| compound | space group | system | theory | remark | ordinary weak-field Hall coefficient at 295 K (negative if electron-like) (field along a) [×10⁻¹⁰ m³/C] | ordinary weak-field Hall coefficient at 295 K (negative if electron-like) (field along c) [×10⁻¹⁰ m³/C] | ordinary weak-field Hall coefficient at 295 K (negative if electron-like) (averaged over directions) [×10⁻¹⁰ m³/C] |
|---|---|---|---|---|---|---|---|
| SrIn4 | I4/mmm | r2SCAN structure | LAK + Boltzmann transport with a constant relaxation time | the same calculation in r2SCAN missed its lab check on Hall coefficients for a constant mean free path; so anisotropic that a polycrystal's value can lie far from the mean | 2.79 | 8.15 | 4.58 |